CdPb4S5 (I4) was studied in MACE-MPA-0 (machine-learned potential), where its shear modulus (VRH average) equals 16.47 GPa, its VRH Young's modulus equals 43.39 GPa, its elastic tensor component C11 equals 72.90 GPa, its elastic tensor component C12 equals 46.68 GPa, its elastic tensor component C13 equals 15.87 GPa and its elastic tensor component C33 equals 62.41 GPa. Within PET-OMAD-S (machine-learned potential), V2Mg2O7 (C2/m) is found to have a shear modulus (VRH average) of 42.63 GPa, a VRH Young's modulus of 113.3 GPa, a Poisson's ratio (Voigt–Reuss–Hill average) of 0.329, a longitudinal acoustic velocity (polycrystalline average) of 7.133 km s⁻¹, a polycrystalline shear wave velocity of 3.598 km s⁻¹ and a Debye temperature (elastic) of 524.1 K. Within PET-MAD-S 1.6 (machine-learned potential), SrRaSTe (R3m) is found to have a shear modulus (VRH average) of 17.93 GPa, a VRH Young's modulus of 46.58 GPa, an elastic tensor component C11 of 59.77 GPa, an elastic tensor component C12 of 25.00 GPa, an elastic tensor component C13 of 30.79 GPa and an elastic tensor component C33 of 54.81 GPa. Within PET-OMat-S (machine-learned potential), GaAlPd2Te8 (P-1) is found to have a shear modulus (VRH average) of 20.15 GPa, a VRH Young's modulus of 53.92 GPa, a maximum zone-centre vibrational frequency of the computational cell of 273.8 cm^-1, a mixing enthalpy with respect to C2/m PdAlTe4 and C2/m PdGaTe4 of 0.899 meV/atom, a Poisson's ratio (Voigt–Reuss–Hill average) of 0.338 and a longitudinal acoustic velocity (polycrystalline average) of 3.429 km s⁻¹. ScCd2Ge (P4/mmm) was studied in PET-OMat-S (machine-learned potential), where its shear modulus (VRH average) equals 27.52 GPa, its VRH Young's modulus equals 72.47 GPa, its elastic tensor component C11 equals 102.3 GPa, its elastic tensor component C12 equals 71.61 GPa, its elastic tensor component C13 equals 44.66 GPa and its elastic tensor component C33 equals 80.86 GPa. Within PET-OMAD-S (machine-learned potential), CuY2Ge (Amm2) is found to have a shear modulus (VRH average) of 39.06 GPa, a VRH Young's modulus of 99.34 GPa, a Poisson's ratio (Voigt–Reuss–Hill average) of 0.272, a longitudinal acoustic velocity (polycrystalline average) of 4.560 km s⁻¹, a polycrystalline shear wave velocity of 2.553 km s⁻¹ and a Debye temperature (elastic) of 303.1 K. Within PET-MAD-S 1.6 (machine-learned potential), Rb2PbCd2Te4 (C2/m) is found to have a shear modulus (VRH average) of 10.93 GPa, a VRH Young's modulus of 27.59 GPa, a Poisson's ratio (Voigt–Reuss–Hill average) of 0.263, a longitudinal acoustic velocity (polycrystalline average) of 2.482 km s⁻¹, a polycrystalline shear wave velocity of 1.408 km s⁻¹ and a Debye temperature (elastic) of 139.5 K. Within SevenNet-0 (machine-learned potential), Ga5PAsSb3 (R3m) is found to have a shear modulus (VRH average) of 16.74 GPa, a VRH Young's modulus of 44.43 GPa, an elastic tensor component C11 of 64.84 GPa, an elastic tensor component C12 of 31.71 GPa, an elastic tensor component C13 of 28.91 GPa and an elastic tensor component C33 of 77.10 GPa. Within PET-OMat-S (machine-learned potential), Ti3Zr3Ge2Si (P-62m) is found to have a shear modulus (VRH average) of 68.50 GPa, a VRH Young's modulus of 173.9 GPa, an elastic tensor component C11 of 209.6 GPa, an elastic tensor component C12 of 85.14 GPa, an elastic tensor component C13 of 91.56 GPa and an elastic tensor component C33 of 177.6 GPa. Within PET-OMAD-S (machine-learned potential), Ag8B3C (Pm-3m) is found to have a shear modulus (VRH average) of 44.49 GPa, a VRH Young's modulus of 120.3 GPa, a maximum zone-centre vibrational frequency of the computational cell of 364.3 cm^-1, a Poisson's ratio (Voigt–Reuss–Hill average) of 0.352, a longitudinal acoustic velocity (polycrystalline average) of 4.672 km s⁻¹ and a polycrystalline shear wave velocity of 2.232 km s⁻¹. Hg2Cd3Se4Te (Cm) was studied in Stillinger-Weber (force field), where its shear modulus (VRH average) equals 23.54 GPa, its VRH Young's modulus equals 61.05 GPa, its Poisson's ratio (Voigt–Reuss–Hill average) equals 0.297, its longitudinal acoustic velocity (polycrystalline average) equals 3.468 km s⁻¹, its polycrystalline shear wave velocity equals 1.864 km s⁻¹ and its Debye temperature (elastic) equals 201.7 K. Bi3Mg2As (C2) was studied in GGA-PBEsol, where its shear modulus (VRH average) equals 9.59 GPa, its VRH Young's modulus equals 25.43 GPa, its Poisson's ratio (Voigt–Reuss–Hill average) equals 0.325, its longitudinal acoustic velocity (polycrystalline average) equals 2.293 km s⁻¹, its polycrystalline shear wave velocity equals 1.167 km s⁻¹ and its Debye temperature (elastic) equals 126.0 K. Mg2HfTiO6 (R3) was studied in MACE-MPA-0 (machine-learned potential), where its shear modulus (VRH average) equals 78.81 GPa, its VRH Young's modulus equals 201.3 GPa, its maximum zone-centre vibrational frequency of the computational cell equals 669.3 cm^-1, its mixing enthalpy with respect to R-3 MgTiO3 and R-3 MgHfO3 equals 0.048 meV/atom, its Poisson's ratio (Voigt–Reuss–Hill average) equals 0.277 and its longitudinal acoustic velocity (polycrystalline average) equals 6.820 km s⁻¹. AuAgSc (I4mm) was studied in PET-OMat-S (machine-learned potential), where its shear modulus (VRH average) equals 42.56 GPa, its VRH Young's modulus equals 111.9 GPa, its elastic tensor component C11 equals 124.2 GPa, its elastic tensor component C12 equals 93.19 GPa, its elastic tensor component C13 equals 72.99 GPa and its elastic tensor component C33 equals 185.0 GPa. NbSi3C4 (R3m) was studied in PET-OMAD-S (machine-learned potential) (remark: doubtful: the cell is unstable against strain in DFT), where its shear modulus (VRH average) equals 77.91 GPa, its VRH Young's modulus equals 207.3 GPa, its elastic tensor component C11 equals 387.6 GPa, its elastic tensor component C12 equals 99.76 GPa, its elastic tensor component C13 equals 106.0 GPa and its elastic tensor component C33 equals 440.9 GPa. Si6C3Sn2Ge (Fmm2) was studied in SG4, where its shear modulus (VRH average) equals 54.64 GPa, its VRH Young's modulus equals 140.1 GPa, its Poisson's ratio (Voigt–Reuss–Hill average) equals 0.282, its longitudinal acoustic velocity (polycrystalline average) equals 6.658 km s⁻¹, its polycrystalline shear wave velocity equals 3.670 km s⁻¹ and its Debye temperature (elastic) equals 468.5 K. MnSr2O2F2 (I4/mmm) was studied in MACE-MPA-0 (machine-learned potential) (remark: not the ground state; doubtful: it relaxed to a cell whose proportions differ from the given one's by over 8%), where its shear modulus (VRH average) equals 38.14 GPa, its VRH Young's modulus equals 96.88 GPa, its elastic tensor component C11 equals 127.3 GPa, its elastic tensor component C12 equals 74.49 GPa, its elastic tensor component C13 equals 31.03 GPa and its elastic tensor component C33 equals 114.7 GPa. Within PET-OMAD-S (machine-learned potential), AlAgAu5 (P4/mmm) is found to have a shear modulus (VRH average) of 22.26 GPa, a VRH Young's modulus of 63.24 GPa, an elastic tensor component C11 of 156.4 GPa, an elastic tensor component C12 of 114.3 GPa, an elastic tensor component C13 of 127.3 GPa and an elastic tensor component C33 of 146.7 GPa. HfPbSe3 (P-1) was studied in PET-MAD-S 1.6 (machine-learned potential), where its shear modulus (VRH average) equals 13.48 GPa, its VRH Young's modulus equals 34.16 GPa, its Poisson's ratio (Voigt–Reuss–Hill average) equals 0.267, its longitudinal acoustic velocity (polycrystalline average) equals 2.425 km s⁻¹, its polycrystalline shear wave velocity equals 1.368 km s⁻¹ and its Debye temperature (elastic) equals 148.0 K. Within r²SCAN, TlBa2SbO6 (I4/m) (remark: doubtful: the cell is unstable against strain in DFT) is found to have a shear modulus (VRH average) of 23.02 GPa, a VRH Young's modulus of 65.23 GPa, an elastic tensor component C11 of 215.2 GPa, an elastic tensor component C12 of 81.58 GPa, an elastic tensor component C13 of 97.09 GPa and an elastic tensor component C33 of 192.2 GPa. Within EAM (force field), Cu3AgCo (R3m) is found to have a shear modulus (VRH average) of 32.10 GPa, a VRH Young's modulus of 88.83 GPa, an elastic tensor component C11 of 175.8 GPa, an elastic tensor component C12 of 99.56 GPa, an elastic tensor component C13 of 92.49 GPa and an elastic tensor component C33 of 228.7 GPa. Zr4C2SbS (P-6m2) was studied in SevenNet-0 (machine-learned potential), where its shear modulus (VRH average) equals 54.39 GPa, its VRH Young's modulus equals 143.1 GPa, its elastic tensor component C11 equals 197.4 GPa, its elastic tensor component C12 equals 88.91 GPa, its elastic tensor component C13 equals 100.6 GPa and its elastic tensor component C33 equals 187.1 GPa. Within PET-OMat-S+D3(BJ) (machine-learned potential), Cd5S2Te3 (Imm2) is found to have a shear modulus (VRH average) of 13.68 GPa, a VRH Young's modulus of 37.28 GPa, a Poisson's ratio (Voigt–Reuss–Hill average) of 0.363, a longitudinal acoustic velocity (polycrystalline average) of 3.399 km s⁻¹, a polycrystalline shear wave velocity of 1.577 km s⁻¹ and a Debye temperature (elastic) of 169.3 K. Al2In2SnO8 (C2/m) was studied in GGA-PBEsol, where its shear modulus (VRH average) equals 61.82 GPa, its VRH Young's modulus equals 162.3 GPa, its maximum zone-centre vibrational frequency of the computational cell equals 821.2 cm^-1, its mixing enthalpy with respect to C2/m In4SnO8 and C2/m Al4SnO8 equals -20.81 meV/atom, its Poisson's ratio (Voigt–Reuss–Hill average) equals 0.313 and its longitudinal acoustic velocity (polycrystalline average) equals 6.529 km s⁻¹. AlCu2Ag (P4/mmm) was studied in PET-OMAD-S (machine-learned potential), where its shear modulus (VRH average) equals 38.87 GPa, its VRH Young's modulus equals 105.7 GPa, its elastic tensor component C11 equals 156.5 GPa, its elastic tensor component C12 equals 96.27 GPa, its elastic tensor component C13 equals 121.3 GPa and its elastic tensor component C33 equals 142.9 GPa. CdTlGaSe2Te2 (C2) was studied in MACE-MPA-0 (machine-learned potential), where its shear modulus (VRH average) equals 11.83 GPa, its VRH Young's modulus equals 30.52 GPa, its Poisson's ratio (Voigt–Reuss–Hill average) equals 0.290, its longitudinal acoustic velocity (polycrystalline average) equals 2.645 km s⁻¹, its polycrystalline shear wave velocity equals 1.438 km s⁻¹ and its Debye temperature (elastic) equals 148.7 K. NiZrSi (C2/m) was studied in SevenNet-0 (machine-learned potential), where its shear modulus (VRH average) equals 37.70 GPa, its VRH Young's modulus equals 104.6 GPa, its Poisson's ratio (Voigt–Reuss–Hill average) equals 0.388, its longitudinal acoustic velocity (polycrystalline average) equals 5.638 km s⁻¹, its polycrystalline shear wave velocity equals 2.414 km s⁻¹ and its Debye temperature (elastic) equals 327.7 K. Within PET-OMat-S (machine-learned potential), MoIr2Zn (P4/mmm) is found to have a shear modulus (VRH average) of 118.1 GPa, a VRH Young's modulus of 303.5 GPa, an elastic tensor component C11 of 430.9 GPa, an elastic tensor component C12 of 129.4 GPa, an elastic tensor component C13 of 175.8 GPa and an elastic tensor component C33 of 309.8 GPa. NiIrGe4 (P4/mmm) was studied in MACE-MPA-0 (machine-learned potential), where its shear modulus (VRH average) equals 30.29 GPa, its VRH Young's modulus equals 84.09 GPa, its elastic tensor component C11 equals 156.2 GPa, its elastic tensor component C12 equals 103.1 GPa, its elastic tensor component C13 equals 105.3 GPa and its elastic tensor component C33 equals 195.1 GPa. CaOCl (C2/m) was studied in GGA-PBEsol, where its shear modulus (VRH average) equals 9.15 GPa, its VRH Young's modulus equals 23.12 GPa, its Poisson's ratio (Voigt–Reuss–Hill average) equals 0.263, its longitudinal acoustic velocity (polycrystalline average) equals 3.350 km s⁻¹ and its polycrystalline shear wave velocity equals 1.901 km s⁻¹. Cd7Se3Te4 (R3m) was studied in Stillinger-Weber (force field), where its shear modulus (VRH average) equals 23.58 GPa, its VRH Young's modulus equals 60.58 GPa, its elastic tensor component C11 equals 80.34 GPa, its elastic tensor component C12 equals 31.34 GPa, its elastic tensor component C13 equals 28.51 GPa and its elastic tensor component C33 equals 84.12 GPa. SnZnSc2O6 (R3) was studied in MACE-MPA-0 (machine-learned potential), where its shear modulus (VRH average) equals 59.84 GPa, its VRH Young's modulus equals 157.6 GPa, its elastic tensor component C11 equals 252.3 GPa, its elastic tensor component C12 equals 124.2 GPa, its elastic tensor component C13 equals 86.18 GPa and its elastic tensor component C33 equals 207.7 GPa.